DFT results

* ZrHSeBr (R3m, No. 160): r2SCAN+rVV10 shifted to the HSE06 gap calculated onset above band gap 0.26 eV, onset of direct absorption at 10 per μm 2.77 eV, direct absorption at 589 nm 0.00 per μm, efficiency of an ideal solar cell 0.5 μm thick by direct absorption 7.5 %
* AmFr2O3 (Cmc21, No. 36): r2SCAN shifted to the HSE06 gap calculated onset above band gap 0.00 eV, onset of direct absorption at 10 per μm 2.68 eV, direct absorption at 589 nm 3.4 per μm, efficiency of an ideal solar cell 0.5 μm thick by direct absorption 18.6 %